Within r2SCAN + T-matrix, a Ni dopant on an Al site (Ni_Al) in aluminum nitride (neutral defect with 3 unpaired electrons) (remark: not checked against measurements; leaves out scattering by the defect's spin or reorientation) is found to have a lowest resonant phonon-scattering frequency, sharp or broad, from the scattering phase shifts of 5.7 THz. Within r2SCAN, an O atom (bonded to 4 In; 3.83 Å from the defect) at interstitial H (charge +1; as a hydroxyl; nearest metals In at 2.6 Å, In at 2.6 Å, In at 2.6 Å, In at 2.8 Å and Zn at 2.8 Å) in amorphous In-Zn oxide (In:Zn = 5:1) (remark: such values missed their lab check; a learned potential made the glass; includes a lasting rearrangement of the glass) is found to have an electric quadrupole coupling constant C_Q of the O-17 nucleus of 1.36 MHz and an electric field gradient asymmetry parameter of 0.87. Within HSE06 on r2SCAN geometries, BP (F-43m) with C on 6.25% of the P sites (2.7×10²¹ cm⁻³) (periodic array of neutral dopants, at the undoped r2SCAN lattice, no spin-orbit coupling) (remark: not checked against measurements) is found to have a valence band maximum minus Fermi energy for the pristine crystal with an equal number of holes in the rigid-band picture of 0.554 eV and a DOS(EF) of the pristine host under equivalent rigid-band hole doping of 7.7e+21 per eV per cm³. Within PBEsol ΔSCF on r2SCAN+rVV10 geometries, a C atom (bonded to 3 H and N; one of 8 alike) of intact adsorbed Ti(NMe2)4 on clean Ru(0001) (surface coverage 0.99 nm⁻²) (remark: not checked against measurements) is found to have a core-level C 1s binding-energy shift (relative to C bonded to 3 H and N in gaseous Ti(NMe2)4, a mean over 8 such atoms, after adding the adsorbate-free surface's work function) of -0.32 eV. Within HSE06 on r2SCAN geometries, InSb (F-43m) with Hg on 3.12% of the In sites (4.5×10²⁰ cm⁻³) (periodic array of neutral dopants, at the undoped r2SCAN+rVV10 lattice, no spin-orbit coupling) (remark: not checked against measurements) is found to have a VBM position above EF in the charged, jellium-compensated undoped cell with the same hole count of 0.205 eV. Within ωB97X-D3(BJ), the gas-phase oxidative addition NbHCp2 + H2 → NbH3Cp2 is found to have a product H-H distance (bond broken in the reaction) of 3.02 Å, a MBO of the cleaved H–H bond in the product of 0.00, a newly formed Nb–H bond distance in the product of 1.73 Å, a Nb-H Mayer BO (bond formed, product) of 0.86 and a net atomic charge of Nb in the product from Hirshfeld population analysis of 0.41 e. A Zn atom (bonded to 3 O and 1 H; to 3 O without the defect; 1.70 Å from the defect) at an O vacancy holding one H (charge +1; as H on metal; the missing O was bonded to 1 In and 3 Zn; nearest metals Zn at 1.9 Å, Zn at 2.0 Å, In at 2.3 Å, Zn at 2.6 Å and Zn at 3.4 Å) in amorphous In-Zn oxide (In:Zn = 1:2) was studied in HSE06 on r2SCAN geometries (remark: such values missed their lab check; a learned potential made the glass; the sign means little, as η is near 1), where its ⁶⁷Zn quadrupole coupling constant (C_Q) equals 26.6 MHz. gaseous TiCl(NH2)3 (name: triamidochlorotitanium) was studied in binary-encounter-Bethe (BEB) theory on G0W0 levels//ωB97X-D3(BJ) (remark: not checked against measurements), where its total electron ionization cross section at 10 eV equals 0.0195 Å², its total electron ionization cross section at 12 eV equals 0.874 Å², its total electron ionization cross section at 15 eV equals 3.05 Å², its total electron ionization cross section at 20 eV equals 6.67 Å², its total electron ionization cross section at 30 eV equals 11.5 Å² and its total electron ionization cross section at 50 eV equals 15.4 Å².